ωB97X-D3(BJ) run on bimolecular gas-phase exchange IrH3F3 + AlH3 → IrH4F2 + AlH2F finished: Al-F distance (new bond in the second product) = 1.66 Å, Al-F Mayer bond order (new bond in the second product) = 1.08, Hirshfeld charge on the Al in the second product = 0.61 e
ωB97X-D3(BJ) run on RuOF3I···AlFI2 product complex formed by gas-phase ligand exchange between RuOF4 and AlI3, 2S+1 = 1 finished: Al-F distance (bond that the reaction forms) = 1.74 Å, Al-F Mayer bond order (bond that the reaction forms) = 0.73